r2SCAN+rVV10 predicts that NbLi$_{3}$OCl$_{5}$ [#65] has a magnetization M of 0.00 μB/atom.
DFT (r2SCAN) gives SnHfBa$_{2}$O$_{6}$ [#225] a magnetization M of 0.00 μB/atom.
r2SCAN+rVV10 predicts that NbZrTe$_{2}$I$_{2}$ [#44] has a magnetization M of 0.00 μB/atom.
r2SCAN+rVV10 gives LuTe [P-6m2] a magnetization M of 0.40 μB/atom.
DFT (r2SCAN) predicts that alpha-GaO(OH) [Pnma] has a magnetization M of 0.00 μB/atom.
DFT (r2SCAN) gives CeRaN$_{2}$ [#194] a magnetization M of 0.00 μB/atom.
DFT (r2SCAN) predicts that Sn$_{5}$Rh$_{6}$B$_{2}$ [#189] has a magnetization M of 0.00 μB/atom.
r2SCAN+rVV10 gives BaTaO3 [Pm-3m] a magnetization M of 0.00 μB/atom.
DFT (r2SCAN) gives Ca$_{3}$NaSbTe$_{5}$ [#8] a magnetization M of 0.00 μB/atom.
DFT (r2SCAN) predicts that MnLiCsS$_{2}$ [#119] has a magnetization M of 0.00 μB/atom.
DFT (r2SCAN) gives Mg2Rh4TlGe [P4/mmm] a magnetization M of 0.00 μB/atom.
DFT (PBE) predicts that Cs2Au [Pnma] has a magnetization M of 0.00 μB/atom.
r2SCAN+rVV10 gives TaCsN$_{2}$ [#122] a magnetization M of 0.00 μB/atom.
DFT (PBEsol) predicts that NiNbP$_{8}$ [#163] has a magnetization M of 0.00 μB/atom.
r2SCAN+rVV10 predicts that Ta$_{2}$Ba$_{2}$O$_{7}$ [#63] has a magnetization M of 0.00 μB/atom.
optB86b-vdW gives CuRb$_{2}$Cl$_{4}$ [#64] a magnetization M of 0.00 μB/atom.